{"formula": "rock-salt SnTe", "sg": "Fm-3m", "xc": "mBJ", "median energy of optical transitions [eV]": 1.564}
{"formula": "Pb2SnTi3O9", "sg": "Cmmm", "xc": "LAK", "median energy of optical transitions [eV]": 5.649}
{"formula": "Ag2RuO2F4", "sg": "C2/m", "xc": "GGA-PBEsol", "median energy of optical transitions [eV]": 1.729}
{"formula": "SrB2PtO6", "sg": "R-3", "xc": "BEEF-vdW", "median energy of optical transitions [eV]": 5.253}
{"formula": "Ca2SrTeN4", "sg": "Pmn21", "xc": "GGA-PBEsol", "median energy of optical transitions [eV]": 5.898, "hole conductivity effective mass (directional harmonic mean) [m₀]": 1.812}
{"formula": "NaKPo", "sg": "P4/nmm", "xc": "r²SCAN", "median energy of optical transitions [eV]": 4.725}
{"formula": "PdSrH6", "sg": "R-3m", "case": "keeping the SrNiH6 lattice", "xc": "GGA-PBEsol", "median energy of optical transitions [eV]": 4.075}
{"formula": "Bi3SbSe2Te4", "sg": "Pm", "xc": "BEEF-vdW", "median energy of optical transitions [eV]": 2.162}
{"formula": "Pb3GeS2Se2", "sg": "Cmmm", "xc": "rSCAN", "median energy of optical transitions [eV]": 2.731}
{"formula": "ScYCO", "sg": "P63mc", "case": "keeping the YAlCO lattice", "xc": "HSE06+BSE", "median energy of optical transitions [eV]": 4.945}
{"formula": "cubic ZrPbO3", "xc": "SCAN+rVV10", "median energy of optical transitions [eV]": 6.181}
{"formula": "SnGe3Se3Te", "sg": "Amm2", "case": "+1% biaxial strain in the (100) plane", "xc": "r²SCAN", "median energy of optical transitions [eV]": 1.918, "strain energy [meV atom⁻¹]": 1.163, "average in-plane stress (σxx + σyy)/2 (tensile > 0) [GPa]": 0.851}